{"compound": "Ba2Au3CuAs4 (barium gold copper arsenide)", "space_group": "C222", "system": "lithium at the gold position (5-fold site), 1 in 9", "method": "HSE06", "average DOS within approximately ±0.4 eV of the Fermi level [states/eV per atom]": 0.297}
{"compound": "Y4CuZn2Ga intermetallic", "space_group": "R-3m", "system": "(11-20) surface, 4.9 Å film", "method": "HSE06", "theoretical band-gap energy [eV]": 0.00}
{"compound": "Zn2SeTe", "space_group": "Pmm2", "system": "neutral Se vacancy (site 2 of 2), 24-atom cell", "method": "HSE06", "theoretical widest gap in the density of states around EF [eV]": 1.700, "theoretical gap between the highest occupied and lowest unoccupied levels [eV]": 1.700, "measured": "undoped ZnSe0.5Te0.5 (alloy, F-43m): band gap 2.3 eV"}
{"compound": "LaPtAs (lanthanum platinum arsenide)", "space_group": "P-6m2", "system": "(11-20) surface, 8.7 Å film", "method": "GGA-PBEsol", "theoretical band-gap energy [eV]": 0.00}
{"compound": "c-Zr3N4", "space_group": "I-43d", "system": "indium at the zirconium position, 1 in 12", "method": "WC", "remark": "doubtful: it includes the strain energy of another functional's geometry", "energy of substitution [eV]": 6.19}
{"compound": "Cu5Sn intermetallic", "space_group": "R32", "method": "r²SCAN", "remark": "doubtful: two programs disagree under PBEsol", "extinction coefficient at 589 nm": 3.538, "index of refraction at 193 nm": 1.212}
{"compound": "VNiGe", "space_group": "P21/m", "method": "LDA", "average DOS within approximately ±0.2 eV of the Fermi level [states/eV per atom]": 0.600}
{"compound": "MgZn3Sn2O8 (magnesium zinc tin oxide)", "space_group": "C2/m", "system": "neutral tin vacancy, 28-atom cell, from the pure elements", "method": "MACE-MPA-0+D3(BJ) (machine-learned potential)", "defect formation energy [eV]": 9.79}